When the CrAsSe(001) surface (space group P2₁3, #198) (6.0 Å film) is calculated with PBEsol, the net moment is 0.9 μB per atom.
When Zn at the Al position (Zn_Al) (next to 8 Al and 4 Nb) in Ti₂NbAl₅ (space group I4/mmm, #139) (1 in 25) is calculated with PBEsol, the substitution energy is 0.1 eV.
When neutral antisite Ti on the Sn sublattice (Ti_Sn) (site 1 of 2) in TiSn₂PtSe₈ (space group P1, #1) (24-atom cell, from the pure elements) is calculated with HSE06 (remark: doubtful: it includes the strain energy of another functional's geometry), the defect formation energy is -1.7 eV.
We ran HSE06 on Sr at the K position (Sr_K) in K₂LiGaF₆ (space group Fm3̄m, #225) (1 in 6) and found that its lattice constant a is 8.084 Å, its mean distance from the doped site to its 12 nearest neighbours is 2.764 Å and its change in volume per atom is 3.029 %.
When the ThAsS(100) surface (space group P4/nmm, #129) (4.0 Å film) is calculated with TM, the work function is 4.7 eV.
When a neutral O interstitial in 1T-PtSe2 (space group P-3m1) (27-atom cell, Se-rich) is calculated with r2SCAN+D3(BJ)-ATM, the defect formation energy is -0.1 eV.
We ran PBEsol on CdHgZnS₃ (space group P2₁, #4) and found that its lowest optical phonon at the zone centre (negative if imaginary) is 34.28 cm⁻¹.
When Zn at the Cu position (Zn_Cu) in TlCuHfSe₃ (space group Cmcm, #63) (1 in 6) is calculated with HSE06, the substitution energy is 0.5 eV.
We ran PBEsol on ScIrAl₂ (space group Cmcm, #63) (remark: without LO-TO splitting) and found that its top optical phonon is 361 cm⁻¹.
We ran r2SCAN on the Pt₂Pd₃Cu(110) surface (space group P4/mmm, #123) (3.9 Å film) (remark: doubtful) and found that its density of states within about 0.2 eV of the Fermi level is 1.383 states/eV per atom.
We ran HSE06 on Ge substituting for Sn in SnZrCl6 (space group R-3) (1 in 4) and found that its mean distance from the doped site to its 6 nearest neighbours is 2.899 Å.
We ran HISS on the AgZnGa(110) surface (space group I4mm, #107) (12.2 Å film) and found that its density of states within about 0.2 eV of the Fermi level is 0.243 states/eV per atom.
We ran r2SCAN+D3(BJ) on Sn at the Ga position (Sn_Ga) in AuGa₂ (space group I4/mmm, #139) (under -1% of biaxial strain in the (001) plane, 1 in 16) (remark: doubtful: it includes the strain energy of another functional's geometry) and found that its substitution energy is 0.4 eV.
We ran r2SCAN+SOC on the Heusler ScPd₂In(110) surface (space group Fm3̄m, #225) (6.9 Å film) and found that its density of states within about 0.2 eV of the Fermi level is 0.590 states/eV per atom.
We ran PBEsol on Pd at the Ni position (Pd_Ni) in PtNiCu₃ (space group C2, #5) (1 in 7) and found that its substitution energy is -0.3 eV.
When the (110) surface of K2IrCl2Br4 (space group C2/m) (11.5 Å film) is calculated with r2SCAN, the surface energy is 0.1 J/m².